Cs2PdS2 in Immm
functional: SevenNet-0 (machine-learned potential)
polycrystalline shear modulus in the Voigt-Reuss-Hill approximation: 12.98 GPa
polycrystalline Young's modulus (Hill): 33.87 GPa
ν (Hill average): 0.305
polycrystalline P-wave velocity: 3.113 km/s
transverse sound velocity v_t of the polycrystalline aggregate: 1.649 km/s
Debye temperature from elastic wave velocities: 175.9 K